Computed values

formula; space group; case; theory; remark; result
cubic indium phosphide; F4̄3m, no. 216; P-site O (O_P), charge -1, no free-carrier scattering, 1e20 defects/cm³; HSE06 (partly with r²SCAN force constants) + T-matrix and Boltzmann transport; "the same calculation in r2SCAN missed its lab check on dopants that give free carriers; the defect's scattering is probably a little low; from a small supercell, whose images affect the defect strongly"; lattice thermal conductivity κ_L at 300 K including only the force-constant perturbation of the defect 28.7 W/m·K
vacuum-separated HfO₂ (100) slab containing 6 cation layers and constructed from the monoclinic structure (space group P21/c); -; with 1 × (O replaced by NH) on each face per 27 Å² cell; r²SCAN+rVV10; not checked against measurements; "tensile surface stress along the 5.18 Å in-plane lattice vector (compression negative) -0.54 N/m; surface stress component perpendicular to the 5.18 Å axis (positive in tension) -2.22 N/m; magnitude of the surface stress f_xy (x along the 5.18 Å cell edge) 0.48 N/m"
individual O atom on the (111) surface of Ni; -; -; transition-state theory on RPBE; the same calculation in r2SCAN+rVV10 missed its lab check on barriers; "k_hop per path along the easiest direction (T = 25 °C) 33000 s⁻¹; k_hop per path along the easiest direction (T = 100 °C) 1.6e+06 s⁻¹; k_hop per path along the easiest direction (T = 250 °C) 1.4e+08 s⁻¹; k_hop per path along the easiest direction (T = 400 °C) 1.6e+09 s⁻¹"
gaseous AlCpCl2; -; name: dichloro(cyclopentadienyl)aluminium; ωB97X-D3(BJ); -; "minimum Al–C distance between central atom and ligand 2.196 Å; longest centre–ligand distance r_max(Al–C) 2.218 Å; Al–Cl distance (center to ligand) 2.117 Å; Cl–Al–Cl angle 105 degrees; minimum Cl–Al–Cp angle 127 degrees; ∠(Cl–Al–Cp)_max 128 degrees"
amorphous oxide of Ga and Zn in the atomic ratio 5:1; -; "O atom (bonded to 3 Ga; 3.94 Å from the defect) at an O vacancy (charge +2; the missing O was bonded to 4 Ga; nearest metals Ga at 1.9 Å, Ga at 2.1 Å, Ga at 2.2 Å, Ga at 2.4 Å and Ga at 3.6 Å)"; r2SCAN; "such values missed their lab check; a learned potential made the glass"; "¹⁷O NMR quadrupolar coupling parameter C_Q 5.33 MHz; electric-field-gradient (EFG) asymmetry η 0.81"
chlorine-passivated silicon (001) 2×1 surface having SB steps with rebonded edge atoms; -; "reaction SiH4(g) + Cl* → H* + SiH3Cl(g) (exchange with a surface group; the two bonds swap partners) at a surface Si atom that is rebonded to a step, 4.73 nm² cell"; r²SCAN+rVV10; -; "transition-state interatomic distance of the H–Si bond made in the reaction 1.61 Å; transition-state interatomic distance of the Si–Cl bond made in the reaction 2.52 Å; TS bond length of the H–Si bond that is cleaved 1.67 Å; TS bond length of the Si–Cl bond that is cleaved 2.52 Å; lower bound on ν_imag at the transition state 254 cm⁻¹"
bare Ru(0001); -; "C atom (in C2H6ClSi; bonded to 3 H and Si) of reacted SiMe2Cl2 (split into C2H6ClSi (on Ru) and Cl (on Ru)), coverage 0.99 per nm²"; PBEsol ΔSCF on r²SCAN+rVV10 geometries; "not checked against measurements; other products may be lower"; core-level C 1s binding-energy shift (relative to C bonded to 3 H and Si in gaseous SiMe2Cl2, after adding the adsorbate-free surface's work function) -1.60 eV
gas-phase reaction Zr(OiPr)4 → ZrH(OiPr)3 + Me2CO; -; -; ωB97M(2)//PBE0-D3(BJ); not checked against measurements; enthalpy change of the reaction at 298 K 216.6 kJ/mol
MoBr₄ adsorbed on the Si-terminated Mo₃Si(110) surface; -; -; optB88-vdW//rev-vdW-DF2; the same calculation in rev-vdW-DF2 missed its lab check; "adsorption energy (negative values indicate binding) -3.52 eV; formation energy relative to Mo(s), HBr(g) and H₂(g) -4.69 eV"
monoclinic Nb₇As₄; C2/m, no. 12; r2SCAN structure, axes b < c < a; r²SCAN+SOC; -; constant-mean-free-path ρλ (harmonic mean over the three principal axes) 23.0 ×10⁻¹⁶ Ω m²
a-Si₃N₄ with 4.3 NH₂/nm² and 4.3 NH/nm²; -; Mo(C6H6)2 adsorbed, 1.16 nm² cell; HSE06-D3(BJ)//r²SCAN+rVV10; "not checked against measurements; a structure isn't fully relaxed; one patch of a glass that a learned potential made; the slab has a lower form"; molecular E_ads, negative for exothermic adsorption -0.93 eV
a-InGaZnO (In:Ga:Zn = 4:1:1); -; O atom (bonded to 2 In and 2 Zn at 1.96 to 2.31 Å), defect-free, quenched sample 4; HSE06 on r²SCAN geometries; "such values missed their lab check; a learned potential made the glass"; ¹⁷O NMR quadrupolar coupling parameter C_Q 1.09 MHz